Task: estimate the PET-OMat-S (machine-learned potential) result for Na1 Pd3 (I4/mmm) ((001) plane strained biaxially by +1%).
Answer: elastic strain energy 0.924 meV per atom and mean in-plane stress σ_∥ (positive = tensile) 0.890 GPa

Task: estimate the r2SCAN+rVV10 result for Al1 Ti3 (P63/mmc) (uniaxial [0001] strain of +1%, laterally clamped).
Answer: elastic strain energy 1.139 meV per atom and axial stress under uniaxial loading (tensile positive) 2.258 GPa

Task: estimate the DFT (PBE) result for La4Sb3 (I-43d) (-0.8% uniaxial strain along [111]).
Answer: theoretical electronic band gap 0.00 eV
Measurements on unstrained La4Sb3 (anti-Th3P4 type, I-43d) find a band gap of 0 eV (a metal, no gap).

Task: estimate the DFT (PBEsol) result for O7 Sc1 Si2 Y1 (C2) ((001) plane strained biaxially by +3.6%).
Answer: elastic strain energy 20.64 meV per atom and mean in-plane stress σ_∥ (positive = tensile) 7.426 GPa

Task: estimate the PW91 result for Li4H3O3I (P21/m).
Answer: Debye characteristic temperature from elastic data 271.4 K

Task: estimate the DFT (PBE) result for In2CdMnCl6 (R3).
Answer: orientationally averaged effective hole mass (harmonic average) 1.364 mₑ and highest spin magnetic moment among all atomic sites 4.296 Bohr magnetons

Q: What does PET-OMat-S (machine-learned potential) give for Ga2AlAs3 (I-4m2)?
A: The volume is 23.7 Å³ per atom.

Q: What does PW91 give for a sheet of Ca2 Cl1 Fe1 O3 (strained +2% along both in-plane axes)?
A: The magnetic moment per atom is 0.63 Bohr magnetons per atom.

Q: What does r2SCAN+D4 give for zinc-blende GaN (F-43m) (+1.5% biaxial strain in the (001) plane)?
A: The elastic strain energy is 4.180 meV per atom and the mean in-plane stress σ_∥ (positive = tensile) is 3.899 GPa.

Q: What does SCAN give for HgZnSeTe (R3m)?
A: The electronic density of states near the Fermi level (within about 0.2 eV) is 0.505 states/eV per atom and the mean magnitude of the group velocity on the Fermi surface is 5.626 10⁵ m/s.

Task: estimate the SCAN result for Hf3 O8 Ti1 (Pmm2).
Answer: theoretical smallest direct gap 3.112 eV

Task: estimate the rigid-ion Morse (force field) result for GeSi3O8 (C2/m) (+1% biaxial strain in the (001) plane).
Answer: elastic strain energy 3.128 meV per atom and mean in-plane stress σ_∥ (positive = tensile) 5.770 GPa

Task: estimate the GW (G0W0 from PBE) result for SnWO5 (Pm).
Answer: theoretical electronic band gap 1.55 eV

Q: What does PET-OMat-S+D3(BJ) (machine-learned potential) give for Hf1 S4 Sn1 (P-3m1)?
A: The compression modulus is 41 GPa.

Task: estimate the DFT (PBEsol) result for As4 Os1 Ru1 (P2/m) (+0.75% [001] uniaxial strain).
Answer: theoretical smallest direct gap 0.721 eV

Q: What does PET-MAD-S 1.6 (machine-learned potential) give for Ge5 Si1 (Imm2) (-2% [100] uniaxial strain) (remark: without LO-TO splitting)?
A: The maximum zone-center phonon frequency (no LO-TO splitting) is 391 cm⁻¹.

Q: What does PET-OMat-S (machine-learned potential) give for Cd4 S1 Se1 Te2 (Pmm2)?
A: The volume is 25.6 Å³ per atom.

Q: What does DFT (PBEsol) give for Hf1 Nb2 O8 Zr1 (Pm) (+0.75% [001] uniaxial strain)?
A: The longest Nb bond length in the first coordination shell is 2.185 Å and the mean ε_trans is -0.248 %.

Q: What does DFT (PBEsol) give for S1 Se1 Zn2 (Cm)?
A: The unit cell dimension a is 14.40 Å, the length of lattice vector b is 3.883 Å, the lattice parameter c is 6.721 Å, the density ρ is 4.827 g/cm3, the mean nearest-neighbour distance is 2.355 Å and the conventional-cell β is 117.8 deg.

Task: estimate the r2SCAN+rVV10 result for Fe1 P2 S6 V1 (C2).
Answer: highest spin magnetic moment among all atomic sites 3.282 Bohr magnetons

Task: estimate the DFT (PBE) result for LiFeNbO4 (Imma) (no spin).
Answer: volume 10.4 Å³ per atom

Task: estimate the DFT (PBE) result for SrAl2ZrO6 (Imm2) (+0.8% biaxial strain in the (001) plane).
Answer: volume 10.7 Å³ per atom

Q: What does DFT (PBEsol) give for SnGeSi (C2/m) (-0.5% biaxial strain in the (001) plane)?
A: The unit cell dimension a is 13.72 Å, the length of lattice vector b is 4.097 Å, the lattice parameter c is 5.909 Å, the density ρ is 4.839 g/cm3, the mean nearest-neighbour distance is 2.458 Å and the minimum first-shell distance around Si is 2.342 Å.

Task: estimate the DFT (PBEsol) result for HfSiO4 (Fmmm) (-1.2% biaxial strain in the (100) plane).
Answer: orientationally averaged effective hole mass (harmonic average) 1.892 mₑ, elastic strain energy 2.661 meV per atom and mean in-plane stress σ_∥ (positive = tensile) -1.403 GPa